First-principles data

otherwise hydrogen-covered Si₀.₇₅Ge₀.₂₅(001)-(2×1) surface, reaction Cl* + H* → HCl(g) (recombinative desorption) at the two atoms of one dimer (Si-Cl and Si-H), 2.41 nm² cell / ωB97M-V//r2SCAN+rVV10 with a CCSD(T) cluster correction (remark: not checked against measurements; one random arrangement of the alloy) / energy change of reaction, final state = separated products 3.01 eV / surface reaction energy excluding product desorption 2.83 eV / energy of desorption of the gaseous product 0.18 eV
bare Ru(0001), reaction C4H10O3P* + H2O → BuPO3H2 + OH* at a full inhibitor layer of butylphosphonic acid (bound by BuPO3H2 → PC4H10O3* + ½ H2; 5.7 per nm²), 1.57 nm² cell / RPBE//r2SCAN+rVV10 (remark: r2SCAN+rVV10 missed its lab check on layers' densities and losses; other bonds change too) / reaction energy to the adsorbed products, relative to the separated reactants 1.71 eV / energy of the separated products relative to the separated reactants -1.40 eV / energy required to desorb the gaseous product -3.11 eV
Al(CH₂CHCH₂)(C₂H₅)* dissociation into Al(C₂H₅)* and CH₂CHCH₂* on the Al/Co-terminated CoAl(110) surface / optB88-vdW//rev-vdW-DF2 (remark: this method puts whole depositions too far uphill) / reaction energy at infinite separation of the adsorbed species -0.24 eV
Co–CH₃C(O)CHC(CH₂)O bond cleavage, Co(CH₃C(O)CHC(CH₂)O)* → Co* + CH₃C(O)CHC(CH₂)O*, on Co/Si-terminated CoSi (100) / r2SCAN+rVV10//rev-vdW-DF2 (remark: this method puts whole depositions too far uphill; the energy of spin polarization is rev-vdW-DF2's; the slab's lower magnetic state isn't used) / reaction energy at infinite separation of the adsorbed species 0.66 eV
CH₃C(CH₃)NH₂* dissociation to CH₃C(CH₂)NH₂* + H* at the (111) surface of rhodium / r2SCAN+rVV10//rev-vdW-DF2 (remark: not checked against measurements; the slab's lower magnetic state isn't used) / reaction energy at infinite separation of the adsorbed species -0.31 eV
breakdown of WO(C₂H₅)Cl₃ already adsorbed on tungsten (110) into WOCl₃* and C₂H₅* / rev-vdW-DF2 (remark: this method puts whole depositions too far uphill) / reaction energy at infinite separation of the adsorbed species -1.01 eV
CH₃NHCH₂CH* dissociation to CH₃NHCH₂C* + H* at the (111) surface of nickel / rev-vdW-DF2 (remark: not checked against measurements) / reaction energy at infinite separation of the adsorbed species -0.23 eV
amorphous SiO2 with 4.1 OH per nm², reaction O-H* + O-SiPh(OMe)2* → (O)2SiPh(OMe)* + MeOH (later ligand exchange; following O-H* + SiPh(OMe)3 → O-SiPh(OMe)2* + MeOH; the grafted Si is bonded to one O of the surface), 1.45 nm² cell / ωB97M-V//r2SCAN+rVV10 (remark: not checked against measurements; may be largely strain; one patch of a glass that a learned potential made) / energy change of reaction, final state = separated products 1.46 eV / surface reaction energy excluding product desorption 1.00 eV / energy of desorption of the gaseous product 0.46 eV
elementary step Ti(N(CH₃)₂)2Cl₂* + AlH₃* → Ti(N(CH₃)₂)2Cl* + AlH₃Cl* over the Al-terminated (110) surface of γ-TiAl / RPBE//rev-vdW-DF2 (remark: this method puts whole depositions too far uphill; a bond is so stretched that an adsorbate may be little more than its pieces) / reaction energy at infinite separation of the adsorbed species -0.66 eV
cyclo[CH₂CH₂CH₂CH₂CH₂]* → cyclo[CH₂CH₂CH₂CH₂CH]* + H* on the Si-terminated (110) surface of Mo₃Si / optB88-vdW//rev-vdW-DF2 (remark: not checked against measurements) / reaction energy at infinite separation of the adsorbed species 0.22 eV
step in which adsorbed AlH(CH₃)₂Cl and adsorbed RuCl₃ react to give adsorbed Ru(CH₃)Cl₃ and adsorbed AlH(CH₃)Cl on Al-terminated RuAl(100) / rev-vdW-DF2 (remark: this method puts whole depositions too far uphill; a bond is so stretched that an adsorbate may be little more than its pieces) / reaction energy at infinite separation of the adsorbed species -0.30 eV
reaction TiBr* → Ti* + Br* on Si-terminated TiSi(210) (axes b < c < a) / RPBE//rev-vdW-DF2 (remark: this method puts whole depositions too far uphill) / reaction energy at infinite separation of the adsorbed species 1.06 eV
TiN(111) with a full monolayer of O at the next-layer N lattice sites and 1/3 ML H bonded to O, reaction O-H* + HfCp(OMe)3 → O-Hf(C5H5)(OMe)2* + MeOH (with further changes of bonds; HfCp(OMe)3 = (cyclopentadienyl)trimethoxohafnium), 0.93 nm² cell / r2SCAN+rVV10 (remark: not checked against measurements) / reaction energy to the adsorbed products, relative to the separated reactants -1.67 eV
amorphous Si3N4 with 4.3 NH2 and 4.3 NH per nm², reaction [CH2O3S]H* + RuO4 → [CH2O3S]ORuO2(OH)* at a full inhibitor layer of methanesulfonic acid (bound by MeSO3H + NH2* → CH3SO3* + NH3; 3.4 per nm²), 1.16 nm² cell / rev-vdW-DF2//r2SCAN+rVV10 (remark: not checked against measurements; its edge-sharing tetrahedra may be unusually reactive; one patch of a glass that a learned potential made; the slab has a lower form) / reaction energy to the adsorbed products, relative to the separated reactants -0.64 eV
dissociation of cyclic CH(SiCl₃)CHCHCHCH* into (Cp)* + SiCl₃* on Si-terminated NbSi₂(101̄2) / RPBE//rev-vdW-DF2 (remark: not checked against measurements) / reaction energy at infinite separation of the adsorbed species -0.03 eV
splitting of chemisorbed SiClF₃ into adsorbed SiF₃ and a chlorine adatom on Si-terminated Mo₅Si₃(110) / optB88-vdW//rev-vdW-DF2 (remark: not checked against measurements) / reaction energy at infinite separation of the adsorbed species -1.35 eV
a-Ta₃N₅, reaction Ta-N + H2O → Ta-OH + H-N of one molecule with one Ta-N bond, at one 2.06 Å bond picked for a low transition state, with the attacked Ta bonded to 6 N, and the leaving N to 3 Ta at angles of 103° and 119° to the bond / PBE0-D3(BJ) on r2SCAN+rVV10 geometries (remark: the same calculation in r2SCAN+rVV10 missed its lab check on reaction energies; a learned potential made the glass; other bonds change too; the search is unsure in glasses with a metal; the attacked bond doesn't fully break) / E(product) − E(empty glass) − E(free molecule) -0.84 eV
cyclo[C(CH₂CH₃)(O)CCHCHCHCH](ads) + O(ads) → cyclo[C(CH₂CH₃)(O)CCCHCHCH](ads) + OH(ads) on Mo(321) / r2SCAN+rVV10//rev-vdW-DF2 (remark: not checked against measurements) / reaction energy at infinite separation of the adsorbed species 0.04 eV
the reaction H2O* + O* → 2 OH* on Si-terminated hexagonal MoSi2(10-11) / optB88-vdW//rev-vdW-DF2 (remark: not checked against measurements) / reaction energy at infinite separation of the adsorbed species -0.95 eV
splitting of CH₂NH₂* into CH₂* and NH₂* on the NiSi₂(111) surface with silicon as the outermost layer / RPBE//rev-vdW-DF2 (remark: not checked against measurements) / reaction energy at infinite separation of the adsorbed species -0.14 eV
reaction Ir(MeCp)(chd)* → Ir(cyclo[CH2CHCHCHCHCH])(MeCp)* + H* on Ir(211), chd: 1,3-cyclohexadiene / RPBE//rev-vdW-DF2 (remark: this method puts whole depositions too far uphill; a pose with a barely broken bond is lower) / reaction energy at infinite separation of the adsorbed species -1.25 eV
C₂H₅(ads) → CH₃(ads) + CH₂(ads) on Al-terminated theta-CuAl₂(001) / RPBE//rev-vdW-DF2 (remark: not checked against measurements) / reaction energy at infinite separation of the adsorbed species -0.37 eV
breakdown of CoO(CH₂CHCH₂) already adsorbed on cobalt (0001) into CoO* and CH₂CHCH₂* / optB88-vdW//rev-vdW-DF2 (remark: this method puts whole depositions too far uphill) / reaction energy at infinite separation of the adsorbed species 0.33 eV
organosilicate glass (SiCOH) with one methyl group to three Si (modelled as Si30C10O55H30), reaction Si-CH3 + HCl → Si-Cl + CH4 of one molecule with one Si-CH3 bond, mean over 3 typical bonds / r2SCAN+rVV10 (remark: this method missed its lab check on reaction energies; the glass is a bond-switching model) / ΔE_rxn (vs. free molecule + empty glass, by-product removed to the gas phase, negative = favourable) -1.00 eV
splitting of chemisorbed SiCl₂F₂ into adsorbed SiCl₂F and a fluorine adatom on Si-terminated TaSi₂(101̄2) / r2SCAN+rVV10//rev-vdW-DF2 (remark: not checked against measurements) / reaction energy at infinite separation of the adsorbed species -0.29 eV
cyclo[CH₂CH₂CH₂CH₂CH₂CH](ads) → cyclo[CH₂CH₂CH₂CH₂CHCH](ads) + H(ads) on the Si-terminated (111) surface of C54-TiSi₂ / rev-vdW-DF2 (remark: not checked against measurements) / reaction energy at infinite separation of the adsorbed species 0.40 eV
Si(100)-(2×1), with one H on each dimer atom, reaction Si-H* + B2H6 → Si-B2H5* + H2 (ligand exchange on a hydrogen-ended surface), 1.18 nm² cell / HSE06-D3(BJ)//r2SCAN+rVV10 (remark: not checked against measurements; other bonds change too) / overall reaction energy, from separated reactants to separated products -0.06 eV / reaction energy ΔE, separated reactants → adsorbed products (before desorption) -0.12 eV / energy of desorption of the gaseous product 0.06 eV
CH₃CH(CH₃)NCCH₂(a) → CH₃C(CH₃)NCCH₂(a) + H(a) on NiSi(111)-Ni/Si / RPBE//rev-vdW-DF2 (remark: not checked against measurements) / reaction energy at infinite separation of the adsorbed species 0.32 eV
OH-terminated a-MoO₃ (4.1 OH/nm²) as a model for molybdenum native oxide, reaction RuO4 → RuO4 (which only trades O with the surface, and is left with no bond to it), 1.46 nm² cell / optB88-vdW//r2SCAN+rVV10 (remark: not checked against measurements; a product has no bond to the surface, and might desorb; one patch of a glass that a learned potential made) / reaction energy to the adsorbed products, relative to the separated reactants -0.54 eV
otherwise hydrogen-covered silicon (001)-(2×1) surface, reaction SiH2CH3* + H* → SiH2* + CH4(g) (elimination from an adsorbed fragment; the group's CH3 leaves with the other site's H) at neighbouring atoms of two dimers in one row (Ge-SiH2CH3 and Ge-H), 2.36 nm² cell / HSE06-D3(BJ)//r2SCAN+rVV10 (remark: not checked against measurements; the path's product lies well above the lowest) / energy change of reaction, final state = separated products 2.15 eV / surface reaction energy excluding product desorption 1.97 eV / energy of desorption of the gaseous product 0.19 eV
amorphous Al₂O₃ with 7.2×10¹⁴ OH/cm², reaction C10H23OSi* + H* → C10H24OSi at a full inhibitor layer of (dimethylamino)dimethyl(octyl)silane (bound by SiMe2(nOct)(NMe2) + H* → SiC10H23* + C2H7N; 2.7 per nm²), 1.11 nm² cell / optB88-vdW//r2SCAN+rVV10 (remark: r2SCAN+rVV10 missed its lab check on layers' densities and losses; one patch of a glass that a learned potential made; the slab has a lower form) / reaction energy ΔE, products in the adsorbed state 0.19 eV / reaction energy after desorption of the gaseous product 2.31 eV / energy required to desorb the gaseous product 2.12 eV
splitting of CCCHCO* into CHCC* and CO* on the CoSi₂(111) surface with silicon as the outermost layer / r2SCAN+rVV10//rev-vdW-DF2 (remark: not checked against measurements) / reaction energy at infinite separation of the adsorbed species -0.44 eV